Compound  Space group  System  Method  Remark  Result
PtAgBi2  P-3m1, no. 164  -  LDA  -  DOS within ~0.2 eV of EF 0.365 states/eV per atom; mean Fermi speed 7.456 10⁵ m/s
AuBi (001)  Fddd, no. 70  film thickness 11.6 Å  HSE06  -  DOS within ~0.2 eV of EF 0.410 states/eV per atom
Y2CuGa  -  (110)-cut slab, thickness of about 7 Å, with substitution of the outermost Ga by In  HSE06  doubtful  DOS within ~0.2 eV of EF 0.438 states/eV per atom
Au8ZnAl2 (001)  P-1, no. 2  film thickness 19.8 Å  HSE06  doubtful: the cells may differ in a second way, such as a distortion that only some of them made, so their differences needn't come from the stated change  DOS within ~0.2 eV of EF 0.251 states/eV per atom
CuIn3  P21/m  -  BEEF-vdW  -  DOS within ~0.2 eV of EF 0.381 states/eV per atom
Nb2WS4Se2  Cm, no. 8  two-dimensional (2D) nanosheet, 2 ML  r2SCAN+D3(BJ)  -  DOS within ~0.2 eV of EF 0.630 states/eV per atom
niobium disulfide  R3m, no. 160  two-dimensional (2D) nanosheet, layer number N = 1  r2SCAN+D3(BJ)  -  DOS within ~0.2 eV of EF 0.622 states/eV per atom
Pd7SnP2 (110)  Fmmm, no. 69  film thickness 5.9 Å  HSE06  -  DOS within ~0.2 eV of EF 0.309 states/eV per atom
MoPtPd  -  (110)-cut slab, slab thickness of about 11 Å, indexed in the ordered cell, Pd atoms nearest the surface replaced with Ag  HSEsol  -  DOS within ~0.2 eV of EF 0.451 states/eV per atom
MgNiSi (010)  Pnma, no. 62  film thickness 7.9 Å  r2SCAN+rVV10  -  DOS within ~0.2 eV of EF 0.416 states/eV per atom
Nb2CN  P3m1, no. 156  -  PBEsol  -  DOS within ~0.2 eV of EF 0.358 states/eV per atom
Hf2TiC2  C2/m  (001) surface, 11.7 Å film  r2SCAN+SOC  -  DOS within ~0.2 eV of EF 0.427 states/eV per atom
RuZn2Si  -  (10-10) film, about 10 Å thick (on the ordered crystal's own axes), with Fe for the outermost Ru  HSE06  -  DOS within ~0.2 eV of EF 0.236 states/eV per atom; spin polarisation near the Fermi level -10.04 %; largest on-site spin moment 2.700 Bohr magnetons
cobalt  -  (0001)-cut slab, thickness of about 10 Å, with substitution of the outermost Co by Rh  HSE06  -  DOS within ~0.2 eV of EF 0.425 states/eV per atom; spin polarisation near the Fermi level -39.80 %; largest on-site spin moment 2.025 Bohr magnetons
CaLaS2 (110)  P4/mmm, no. 123  film thickness 14.3 Å  HISS+SOC  -  DOS within ~0.2 eV of EF 0.271 states/eV per atom
Sc3RhAl3Sn2 (10-10)  P-62m, no. 189  film thickness 6.0 Å  PBEsol  -  DOS within ~0.2 eV of EF 0.684 states/eV per atom